InCu2Sn3 (No. 187) | r²SCAN | density of states N(E) averaged over approximately E_F ± 0.2 eV: 0.397 states/eV per atom | Drude plasma energy ħω_p averaged over directions: 8.096 eV | in-plane Drude plasma frequency: 8.401 eV | ħω_p,c: 7.448 eV | directionally averaged resistivity–mean free path product: 9.047 10⁻¹⁶ Ω m² | in-plane ρ_0 × λ (⊥ c): 8.714 10⁻¹⁶ Ω m²
NbW (Cmme) | DFT-LDA | density of states N(E) averaged over approximately E_F ± 0.2 eV: 0.601 states/eV per atom | ⟨v_F⟩: 6.552 10⁵ m/s
1T-titanium(IV) selenide, +1.2% uniaxial strain parallel to [1-100] | HSE06+D3(BJ) | density of states N(E) averaged over approximately E_F ± 0.2 eV: 0.093 states/eV per atom
Pd5Ru (No. 189), +3% uniaxial strain parallel to [11-20] | r²SCAN | density of states N(E) averaged over approximately E_F ± 0.2 eV: 1.847 states/eV per atom | strain energy: 6.820 meV/atom | σ (uniaxial, tension positive): 4.733 GPa
RhMgSb (No. 216) | r²SCAN | density of states N(E) averaged over approximately E_F ± 0.2 eV: 0.553 states/eV per atom | ⟨v_F⟩: 7.582 10⁵ m/s
C49 titanium disilicide (No. 63) | r²SCAN | density of states N(E) averaged over approximately E_F ± 0.2 eV: 0.245 states/eV per atom
PdMo2Hf3 (No. 123) | HSE | density of states N(E) averaged over approximately E_F ± 0.2 eV: 0.740 states/eV per atom
PtIr5 (No. 65), biaxially strained by -1% in the (001) plane | r²SCAN | density of states N(E) averaged over approximately E_F ± 0.2 eV: 0.952 states/eV per atom | strain energy: 5.725 meV/atom | mean biaxial stress (tension positive): -6.508 GPa
ordered Nb0.5Ta0.5 (No. 65), lattice parameters set to NbMo values | r²SCAN | density of states N(E) averaged over approximately E_F ± 0.2 eV: 1.252 states/eV per atom | ⟨v_F⟩: 5.890 10⁵ m/s | Drude plasma energy ħω_p averaged over directions: 9.390 eV | directionally averaged resistivity–mean free path product: 4.015 10⁻¹⁶ Ω m²
LiO8 (No. 5), -2.4% equibiaxial strain in (001), other strain components zero | AM05 | density of states N(E) averaged over approximately E_F ± 0.2 eV: 0.252 states/eV per atom
PtPd (P63/mmc) | GGA-PBEsol | density of states N(E) averaged over approximately E_F ± 0.2 eV: 1.871 states/eV per atom | ⟨v_F⟩: 2.994 10⁵ m/s | Drude plasma energy ħω_p averaged over directions: 6.367 eV | in-plane Drude plasma frequency: 6.982 eV | ħω_p,c: 4.914 eV | directionally averaged resistivity–mean free path product: 4.796 10⁻¹⁶ Ω m²
NiCuYP2 (No. 119), lattice parameters set to CaCuNiP2 values | BLYP | density of states N(E) averaged over approximately E_F ± 0.2 eV: 0.493 states/eV per atom
SrPtSn2Si (I4mm) | r²SCAN | density of states N(E) averaged over approximately E_F ± 0.2 eV: 0.261 states/eV per atom
TiHfSe2Te2 (No. 10), uniaxial ε_[010] = +2%, ε_⊥ = 0 | r²SCAN+D3(BJ) | density of states N(E) averaged over approximately E_F ± 0.2 eV: 0.202 states/eV per atom | strain energy: 2.255 meV/atom | σ (uniaxial, tension positive): 1.593 GPa
RuLa3Sb (No. 221) | optB88-vdW | density of states N(E) averaged over approximately E_F ± 0.2 eV: 0.920 states/eV per atom
B1 indium monophosphide, +1% equibiaxial strain in (110), other strain components zero | DFT-LDA | density of states N(E) averaged over approximately E_F ± 0.2 eV: 0.528 states/eV per atom | ⟨v_F⟩: 7.741 10⁵ m/s | strain energy: 2.338 meV/atom | mean biaxial stress (tension positive): 1.989 GPa